Computed values

formula & space group & system & method & remark & result \\
\hline
Ba3MoO6 & C2/m & - & HSE06 & - & calculated band gap 3.37 eV \\
Pd2MgCu3 & P4/mmm & using the Pd2AgCu3 cell parameters & r2SCAN+SOC & - & calculated band gap 0.00 eV \\
Ti2AgIn & P4/mmm & - & SevenNet-l3i5 (machine-learned potential) & without LO-TO splitting & highest zone-center phonon 212 cm-1 \\
ScTiCo2 & Cmmm & - & LDA & - & density of states within about 0.4 eV of the Fermi level 0.961 states/eV per atom; largest spin moment on one atom 0.000 μB \\
SrNbSbO6 & Cm & using the BaNbSbO6 cell parameters & MS1 & - & calculated band gap 3.30 eV \\
HfZr2SSe5 & P3m1 & - & r²SCAN & - & hole mass (harmonic mean over directions) 0.289 m_e \\
N & Cmcm & +1.5% uniaxial strain along [010] & HSE06+D3 & doubtful: two programs disagree under rev-vdW-DF2 & volume 21.4 Å³/atom \\
MgLu2SnO6 & R-3 & - & PBEsol & - & shear modulus (Hill average) 65.71 GPa; Young's modulus (Hill average) 166.5 GPa; elastic constant C11 248.0 GPa; elastic constant C12 107.4 GPa; elastic constant C13 58.34 GPa \\
Nb5Ag & Cmmm & -1.5% strain applied along the [100] axis & HSE06 & without LO-TO splitting & highest zone-center phonon 237 cm-1 \\
hexagonal MoP & - & (11-20) biaxial strain, ε = -3% & HSE06 & - & lowest optical phonon at the zone centre (negative if imaginary) 446.1 cm⁻¹ \\
TiAuAl2 & P4/mmm & - & PBEsol & - & density of states within about 0.2 eV of the Fermi level 0.470 states/eV per atom; mean Fermi velocity 4.959 10⁵ m/s; shear modulus (Hill average) 72.64 GPa; Young's modulus (Hill average) 185.0 GPa; elastic constant C11 222.5 GPa; elastic constant C12 100.4 GPa \\
B7AlN4P4 & P3m1 & - & PET-OMat-S (machine-learned potential) & - & lowest optical phonon at the zone centre (negative if imaginary) 66.15 cm⁻¹ \\
BAl3P3Sb & P3m1 & - & PBEsol & - & bulk modulus 79 GPa \\
ScIn2GaN4 & C2/m & - & PET-OMat-S (machine-learned potential) & - & volume 11.9 Å³/atom \\
AuPbCl3 & Pm & using the AgPbCl3 cell parameters & mBJ & - & calculated band gap 3.85 eV \\
K2NaLiTe2 & P-4m2 & - & PET-MAD-S 1.6 (machine-learned potential) & - & formation energy -1.24 eV/atom \\